Computed values

[DFT (r2SCAN)] Ti₂Al₃ in C2/m, no. 12: density of states within about 0.2 eV of the Fermi energy = 0.748 states/eV per atom, ħω_p (directional average) = 2.941 eV, ρ × λ (directional average) = 15.56 10⁻¹⁶ Ω m²
[DFT (LDA)] YAu4Sn in P6/mmm: density of states within about 0.2 eV of the Fermi energy = 0.452 states/eV per atom
[r2SCAN+rVV10] YNiHgGe₂ in I-4m2, no. 119, +2.25% biaxial strain in the (001) plane, other dimensions held: density of states within about 0.2 eV of the Fermi energy = 0.260 states/eV per atom, elastic strain energy = 12.36 meV per atom, average in-plane stress (tensile positive) = 4.473 GPa
[optB88-vdW] Cu₇Te in Fm-3m, no. 225: density of states within about 0.2 eV of the Fermi energy = 0.388 states/eV per atom